LDA predicts that the (100) surface of V6Mo (space group #12) (13.3-Å-thick slab) (remark: doubtful: it includes the strain energy of another functional's geometry) has a surface energy of 3.19 J/m2. HSEsol predicts that the (100) surface of LaAg2Al2 (space group #129) (11.0-Å-thick slab) (remark: doubtful: it includes the strain energy of another functional's geometry) has a surface energy of 1.28 J/m2. LDA predicts that the (010) surface of Ba2Y2O5 (space group #12) (6.4-Å-thick slab) (remark: doubtful: it includes the strain energy of another functional's geometry) has a surface energy of 1.10 J/m2. sX-LDA predicts that the (010) surface of Cd2HgSSe2 (space group Cmc21) (7.4 Å film) (remark: doubtful: it includes the strain energy of another functional's geometry) has a surface energy of 0.35 J/m2. HISS gives the (100) surface of In3BiTe4 (space group #139) (15.6-Å-thick slab) (remark: doubtful: it includes the strain energy of another functional's geometry) a surface energy of 0.24 J/m2. HSE06 gives the (010) surface of AlBiS2 (space group #13) (10.5-Å-thick slab) (remark: doubtful: it includes the strain energy of another functional's geometry) a surface energy of 0.44 J/m2. PET-OMat-S (machine-learned potential) gives the (010) surface of Cu2CdSiS3Se (space group Cm) (7.7 Å film) a surface energy of 0.43 J/m2. PBEsol gives the (110) surface of IrNi3B2 (space group #12) (10.1-Å-thick slab) a surface energy of 2.59 J/m2. MEAM (force field) predicts that the (10-11) surface of W7Ni6 (space group R-3m) (4.1 Å film) has a surface energy of 3.21 J/m2. r2SCAN predicts that the (100) surface of RhGaO4 (space group #109) (9.5-Å-thick slab) has a surface energy of 1.25 J/m2. MACE-MPA-0 (machine-learned potential) gives the (001) surface of NbNi4P2 (space group #136) (8.8-Å-thick slab) a surface energy of 2.05 J/m2. PBEsol predicts that the (110) surface of CoPd4Al5 (space group #123) (8.5-Å-thick slab) has a surface energy of 1.54 J/m2. BEEF-vdW gives the (001) surface of AgS2 (space group #205) (15.3-Å-thick slab) (remark: doubtful: it includes the strain energy of another functional's geometry) a surface energy of 0.26 J/m2. r2SCAN gives the (110) surface of Sc4Rh3Cu (space group #123) (11.2-Å-thick slab) a surface energy of 1.65 J/m2. SCAN+rVV10 predicts that the (010) surface of Ag2HgSiS3Se (space group #8) (3.9-Å-thick slab) (remark: doubtful: it includes the strain energy of another functional's geometry) has a surface energy of 0.51 J/m2. PET-OMAD-S (machine-learned potential) predicts that the (100) surface of ZnIn2GeN4 (space group I-42m) (11.9 Å film) has a surface energy of 2.36 J/m2.